Computed values

[GeCl₃(OH)₂]⁻ anion in water, trigonal bipyramidal, singlet; ωB97M-V/SMD//B3LYP-D4 with no outer waters; lowest Ge–Cl WBI 0.51; largest WBI among the Ge–Cl bonds 0.78; Wiberg index for the germanium–hydroxide bond 0.74